Computed values

*PF2 → *PF + *F on the Co/Si-terminated CoSi2(110) facet
functional: rev-vdW-DF2
transition-state F–P bond length for the bond being broken: 1.80 angstrom
ν‡ (magnitude of the imaginary frequency, fixed slab): 108 cm^-1
Q_ads^TS (Bader, net): -0.39 e
ΔE_ZPE‡ for the forward reaction: -0.05 eV